When Sc3NiCuSi in C2, #5 is calculated with DFT (r2SCAN), the volume is 17.5 Å³/atom. We ran DFT (r2SCAN) on CrVS3 in P6322, #182 and found that its volume is 16.9 Å³/atom. We ran r2SCAN+U+rVV10 on K2MnCl4 in Cmce, #64 and found that its energy above competing phases is 21 meV/atom. We ran r2SCAN+rVV10 on Pb(OH)2 in Cc, #9 and found that its volume is 11.7 Å³/atom. We ran PBEsol against the same mixture on BaGe6 in R-3c, #167 (compare: mixture) and found that its energy in PBEsol above the mixture of its competing phases is 95 meV per atom. When Ca2FeN2 in C2/m, #12 is calculated with DFT (r2SCAN), the net magnetic moment is 0.00 μB/atom. When Cu3PSeS3 in Pmn21, #31 (gap: HSE06, wavelength: 589, thickness: 500) is calculated with r2SCAN+rVV10 with independent particles and HSE06's gap, at long wavelengths, the long-wave refractive index by independent particles is 2.91 and the long-wave birefringence by independent particles is 0.111. We ran r2SCAN+D4 on SiH2Br2 in P21/m, #11 and found that its formation energy is -0.46 eV/atom.